We ran vdW-DF-C09 on Ta substituting for Ti in Ti3Al [P63/mmc] (under -2.25% of biaxial strain in the (0001) plane, 1 in 18) (remark: doubtful: it includes the strain energy of another functional's geometry) and found that its substitution energy is 0.2 eV.